DFT results

vdW-DF-C09 predicts that a SnGe₅(100) slab (space group Cmc2₁, #36) (H-capped slab of thickness 12.3 Å) (remark: doubtful: it includes the strain energy of another functional's geometry) has a surface energy referenced to the bulk and molecular H₂ of 0.403 J/m².
DFT-LDA predicts that a SnGe₃(100) slab (space group C2, #5) (H-capped slab of thickness 16.7 Å) (remark: doubtful: it includes the strain energy of another functional's geometry) has a surface energy referenced to the bulk and molecular H₂ of 0.242 J/m².
DFT-LDA gives a Ge₅Si(010) slab (space group P2₁/m, #11) (H-capped slab of thickness 4.0 Å) (remark: doubtful: it includes the strain energy of another functional's geometry) a surface energy referenced to the bulk and molecular H₂ of 0.251 J/m².